{"formula": "Li₂TaNbO₆", "sg": "R3", "case": "neutral Va_O (site 1 of 2), 40-atom supercell", "xc": "HSE06@PBE", "calculated widest gap near the Fermi level [eV]": 4.115, "calculated gap between filled and empty levels [eV]": 1.070}
{"formula": "Na₂LiGaAs₂", "sg": "Cmce", "case": "neutral Li_Na (site 2 of 2), 24-atom supercell", "xc": "PW91", "calculated widest gap near the Fermi level [eV]": 0.674, "calculated gap between filled and empty levels [eV]": 0.674}
{"formula": "dolomite CaMgC₂O₆", "case": "B_C, sublattice concentration 1/8", "xc": "vdW-DF-C09", "calculated widest gap near the Fermi level [eV]": 4.865, "calculated gap between filled and empty levels [eV]": 0.145}
{"formula": "zincblende GaN", "sg": "F4̄3m", "case": "Ge_Ga, sublattice concentration 1/16", "xc": "WC", "calculated widest gap near the Fermi level [eV]": 1.439, "calculated gap between filled and empty levels [eV]": 0.000, "measured": "undoped GaN (zincblende, F-43m): band gap = 3.3 eV (low temperature)"}